## MnBi₂Te₄ (space group R-3m), sheet, 2-layer slab
rev-vdW-DF2 results
largest on-site spin moment: 4.163 μB

## NiWO4 (space group P2/c), (001) surface, 9.9 Å film
DFT (PBE) results
largest on-site spin moment: 1.592 μB

## monoclinic ZrO₂ (space group P2₁/c), Nb_Zr, doped with 12.5% niobium
DFT (PBE) results
remark: doubtful
largest on-site spin moment: 0.395 μB

## Sr₃MgIrO₆ (space group R-3c)
DFT (LDA) results
largest on-site spin moment: 0.343 μB

## Hf11AlN16 (space group P-4m2)
DFT (r2SCAN) results
largest on-site spin moment: 0.042 μB

## NiNbO4 (space group P2/c)
DFT (r2SCAN) results
largest on-site spin moment: 0.890 μB

## VWFe₄Al₂ (space group P4/mmm)
DFT (PBEsol) results
largest on-site spin moment: 0.236 μB

## Sn₃Ge₂SiN₈ (space group Imm2), Ga_Ge, 1 out of 4
MS2 results
largest on-site spin moment: 0.098 μB

## CrTaO₄ (space group Pmn2₁)
r2SCAN+rVV10 results
largest on-site spin moment: 2.340 μB

## SrTiO₃ (space group P6₃/mmc), neutral V_Ti (site 1 of 2), calculated in a cell of 30 atoms
DFT (PBEsol) results
largest on-site spin moment: 0.415 μB

## Cr₂BrCl₅, sheet
DFT (PBEsol) results
largest on-site spin moment: 2.639 μB

## wurtzite AlN, Ge_Al, -0.5% (0001) epitaxial strain, dopant fraction 1/18
r2SCAN+rVV10 results
largest on-site spin moment: 0.194 μB